First-principles data

[MACE-MPA-0 (machine-learned potential)] TaCo [Pm-3m] (remark: not the ground state): volume per atom = 14.3 Å³/atom
[r2SCAN+D3(BJ)] TaSeS [P3m1], SL with (m, n) = (3, 3): volume per atom = 20.7 Å³/atom